DFT results

LDA run on RuIr₃Co, (001) film, about 10 Å thick (on the ordered crystal's own axes), with Rh for the outermost Ir finished: density of electronic states g(E) within roughly 0.2 eV on either side of the Fermi level = 1.308 states/eV per atom, spin polarization near the Fermi level = 0.79 %, highest spin moment of any atom = 1.117 μB
HSE06 run on Ta₃In (110) (P4/mmm), 7.2 Å film finished: density of electronic states g(E) within roughly 0.2 eV on either side of the Fermi level = 0.631 states/eV per atom
PBEsol run on ZrAgAl (112̄0) (P6₃/mmc), 4.5 Å film finished: density of electronic states g(E) within roughly 0.2 eV on either side of the Fermi level = 1.035 states/eV per atom
r2SCAN run on Ta₃WC₃ (R3m) finished: density of electronic states g(E) within roughly 0.2 eV on either side of the Fermi level = 0.448 states/eV per atom
HISS run on Mg₃HfNi₄ (110) (P4/mmm), 8.7 Å film finished: density of electronic states g(E) within roughly 0.2 eV on either side of the Fermi level = 0.377 states/eV per atom
vdW-DF-cx run on Sn2AsTe (R3m) finished: density of electronic states g(E) within roughly 0.2 eV on either side of the Fermi level = 0.523 states/eV per atom, average Fermi velocity = 5.790 10⁵ m/s
HSE06 run on VCo₃Ga₂ (110) (P4/mmm), 11.4 Å film finished: density of electronic states g(E) within roughly 0.2 eV on either side of the Fermi level = 0.376 states/eV per atom
r2SCAN+D3(BJ) run on CaMg₅Y₄ (P4/mmm) finished: density of electronic states g(E) within roughly 0.2 eV on either side of the Fermi level = 0.981 states/eV per atom
r2SCAN run on Co2PtNi2, (001) film, about 8 Å thick ({110} on the underlying tetragonal axes), with Fe for the outermost Co finished: density of electronic states g(E) within roughly 0.2 eV on either side of the Fermi level = 0.697 states/eV per atom, spin polarization near the Fermi level = -57.39 %, highest spin moment of any atom = 3.349 μB
LDA run on Nb3V4Sn2 (P-3m1), (11-20) surface, 9.0 Å film finished: density of electronic states g(E) within roughly 0.2 eV on either side of the Fermi level = 1.216 states/eV per atom
r2SCAN run on SrAg2Zn (R-3m), (11-20) surface, 9.1 Å film finished: density of electronic states g(E) within roughly 0.2 eV on either side of the Fermi level = 0.365 states/eV per atom
HSE06 run on InGa₄Bi, (11-20) film, about 7 Å thick (remark: doubtful) finished: density of electronic states g(E) within roughly 0.2 eV on either side of the Fermi level = 0.349 states/eV per atom
MS-PBEl run on Si₅C₃ (P3m1) finished: density of electronic states g(E) within roughly 0.2 eV on either side of the Fermi level = 0.168 states/eV per atom
r2SCAN run on AgZnGa (I4mm) finished: density of electronic states g(E) within roughly 0.2 eV on either side of the Fermi level = 0.211 states/eV per atom, average Fermi velocity = 13.30 10⁵ m/s
LDA run on Zr8Au (I4/mmm) finished: density of electronic states g(E) within roughly 0.2 eV on either side of the Fermi level = 1.353 states/eV per atom
r2SCAN+rVV10 run on NbNiGe (100) (Pnma), 6.2 Å film finished: density of electronic states g(E) within roughly 0.2 eV on either side of the Fermi level = 1.062 states/eV per atom